a-Ta2O5 at 4.7 OH nm⁻² with surface-bound O-Ru(EtCp)* from the Ru(EtCp)(pyrrolyl) + O-H* ligand-exchange step with pyrrole elimination, reaction Ru(EtCp)* + H2 → RuH* + EtCpH, 1.27 nm² surface unit cell / r2SCAN+rVV10 (remark: one patch of a glass that a learned potential made; the slab has a lower form) / Bader partial charge on the reacting Ru atom in the transition-state structure 0.83 e
wurtzite CoO(0001) with 5.7 bridging OH per nm² (a model of cobalt's native oxide), carrying the product of O-H* + RuCpEt(CO)2 → O-RuEt(CO)2* + CpH, reaction RuEt(CO)2* + H2 → RuH(CO)2* + C2H6, 1.40 nm² surface unit cell / r2SCAN+rVV10 / Bader partial charge on the reacting Ru atom in the transition-state structure 1.08 e / Bader partial charge on the reacting C atom in the transition-state structure -0.22 e
non-crystalline RuO2 skin on Ru(0001) carrying 3.8 OH groups per nm² (native oxide of ruthenium, modelled), reaction Ru(EtCp)2 → C14H17Ru* + H* (by C-H scission; Ru(EtCp)2 = bis(ethylcyclopentadienyl)ruthenium) at a full inhibitor layer of acetylacetone (enol) (bound by Hacac + OH* → C5H7O2* + H2O; 2.5 per nm²), less one molecule per cell,, 1.57 nm² surface unit cell / r2SCAN+rVV10 (remark: one patch of a glass that a learned potential made) / Bader partial charge on the reacting Ru atom in the transition-state structure 1.42 e / Bader partial charge on the reacting O atom in the transition-state structure -1.15 e / Bader partial charge on the reacting C atom in the transition-state structure -0.38 e / Bader partial charge on the reacting H atom in the transition-state structure 0.51 e
bare Ru(0001), reaction [C4H7O]* + HfCp2Me2 → Me* + [C4H7O]Hf(C5H5)2Me* (HfCp2Me2 = bis(cyclopentadienyl)dimethylhafnium) at a full inhibitor layer of butanal (bound by butanal → C4H7O* + ½ H2; 3.8 per nm²), 1.57 nm² cell / r2SCAN+rVV10 / Bader partial charge on the reacting Ru atom in the transition-state structure 0.02 e / Bader partial charge on the reacting O atom in the transition-state structure -1.19 e / Bader partial charge on the reacting Hf atom in the transition-state structure 2.20 e / Bader partial charge on the reacting C atom in the transition-state structure -0.30 e
methylated amorphous SiO2 (a model of SiOCH), with 2.8 Si-CH3 and 1.4 OH per nm², carrying the product of O-H* + Ru(dmpd)2 → O-Ru(dmpd)* + Hdmpd, reaction Ru(dmpd)* + H2 → RuH* + Hdmpd, 1.45 nm² surface unit cell / r2SCAN+rVV10 (remark: one patch of a glass that a learned potential made; the precursor's own reaction is doubtful; the slab may have a lower form) / Bader partial charge on the reacting Ru atom in the transition-state structure 0.86 e
bare rhodium(111), reaction RuO4 → RuO3* + O*, 0.99 nm² surface unit cell / r2SCAN+rVV10 (remark: r2SCAN+rVV10's magnetism here may be an artefact) / Bader partial charge on the reacting Ru atom in the transition-state structure 1.51 e / Bader partial charge on the reacting O atom in the transition-state structure -0.86 e
pristine NiAl(110), reaction Ru(dmbd)(CO)3 → Ru(dmbd)(CO)2* + CO* (Ru(dmbd)(CO)3 = tricarbonyl(2,3-dimethylbutadiene)ruthenium), 0.92 nm² surface unit cell / r2SCAN+rVV10 / Bader partial charge on the reacting Ru atom in the transition-state structure 0.50 e / Bader partial charge on the reacting C atom in the transition-state structure 0.75 e
bare copper(111), reaction Ru(PhEt)(Et-chd) → Ru(Et-chd)* + PhEt* (Ru(PhEt)(Et-chd) = (1-ethyl-1,4-cyclohexadiene)(ethylbenzene)ruthenium), 1.48 nm² surface unit cell / r2SCAN+rVV10 (remark: the saddle may be that of another motion) / Bader partial charge on the reacting Ru atom in the transition-state structure 0.58 e
bare tungsten(110), reaction Ru(tmm)(CO)3 → Ru(tmm)(CO)2* + CO* (Ru(tmm)(CO)3 = tricarbonyl(trimethylenemethane)ruthenium) at a full inhibitor layer of aniline (bound by aniline → C6H6N* + ½ H2; 2.7 per nm²), 1.48 nm² surface unit cell / r2SCAN+rVV10 / Bader partial charge on the reacting Ru atom in the transition-state structure 0.77 e / Bader partial charge on the reacting C atom in the transition-state structure -0.07 e
hydroxylated rutile SnO2(110), with 4.7 terminal OH and 4.7 bridging OH per nm², reaction O-H* + RuO4 → O-RuO3(OH)*, 1.29 nm² cell / r2SCAN+rVV10 (remark: sensitive to the slab's thickness) / Bader partial charge on the reacting Ru atom in the transition-state structure 2.48 e